Simulation summary

Task: estimate the PBEsol on rescaled r2SCAN geometries result for an unsupported 1.21-nm-thick nanosheet with (110) faces, made of metallic rhodium (Fm-3m) (slab of 9 atomic layers, ordered Cl adlayer (9.8 atoms/nm²) on the top surface) (remark: not checked against measurements; the adsorbed atoms are so close that they probably repel and overlap).
Answer: adsorption energy per Cl atom (against ½ Cl2, negative if bound, without zero-point energy) -1.65 eV

Q: What does r2SCAN give for an unsupported 1.09-nm-thick nanosheet with (110) faces, made of iridium (Fm-3m) (slab of 8 atomic layers, ordered Cl adlayer (9.5 atoms/nm²) on the top surface) (remark: not checked against measurements; magnetic here, unlike the bulk, perhaps spuriously; the adsorbed atoms are so close that they probably repel and overlap)?
A: The adsorption energy per Cl atom (against ½ Cl2, negative if bound, without zero-point energy) is -1.64 eV.

Q: What does RPBE on rescaled r2SCAN geometries give for an unsupported 0.62-nm-thick nanosheet with (010) faces, made of titanium disilicide (Fddd) (a < b < c, 9 atomic layers thick, both surfaces Si-terminated and cut 0.72 Å above the next Ti layer, ordered Cl adlayer of 4.9 atoms/nm² on the top surface) (remark: not checked against measurements)?
A: The adsorption energy per Cl atom (against ½ Cl2, negative if bound, without zero-point energy) is -2.14 eV.

Q: What does PBEsol on rescaled r2SCAN geometries give for a free-standing 0.72 nm thick (100) film of Cu (Fm-3m) (4 atomic layers, with 7.8 Cl atoms/nm² adsorbed in an ordered layer on the top face) (remark: not checked against measurements)?
A: The adsorption energy per Cl atom (against ½ Cl2, negative if bound, without zero-point energy) is -2.11 eV.

Task: estimate the RPBE on rescaled r2SCAN geometries result for an unsupported 0.72-nm-thick nanosheet with (0001) faces, made of tantalum mononitride (P-6m2) (5-atomic-layer slab, Ta termination on both surfaces, ordered Cl overlayer adsorbed on the upper one at a coverage of 6.7 atoms/nm²) (remark: not checked against measurements; the adsorbed atoms are so close that they probably repel and overlap).
Answer: adsorption energy per Cl atom (against ½ Cl2, negative if bound, without zero-point energy) -2.86 eV

Task: estimate the RPBE on rescaled r2SCAN geometries result for a free-standing 0.8 nm thick (0001) film of MoP (P-6m2) (5 atomic layers, both faces Mo-terminated, with 5.5 Cl atoms/nm² adsorbed in an ordered layer on the top face) (remark: not checked against measurements; the adsorbed atoms are so close that they probably repel and overlap).
Answer: adsorption energy per Cl atom (against ½ Cl2, negative if bound, without zero-point energy) -2.76 eV

Task: estimate the r2SCAN result for an unsupported 0.71-nm-thick nanosheet with (100) faces, made of cobalt disilicide (Fm-3m) (5-atomic-layer slab, Si termination on both surfaces, ordered Cl overlayer adsorbed on the upper one at a coverage of 7.1 atoms/nm²) (remark: not checked against measurements).
Answer: adsorption energy per Cl atom (against ½ Cl2, negative if bound, without zero-point energy) -2.20 eV